{"formula": "(100)-oriented tetragonal Cs3PtO4 surface", "sg": "I4/mmm, tetragonal", "case": "10.1 Å film", "xc": "PBEsol", "DOS within ~0.2 eV of EF [states/eV per atom]": 1.443}